Calculated properties

Calculations on a slab cut parallel to the (0001) plane of In3Ag2 (≈12-Å-thick layer) with r2SCAN+rVV10 (remark: doubtful) yield a DOS within ~0.2 eV of EF of 0.496 states/eV per atom.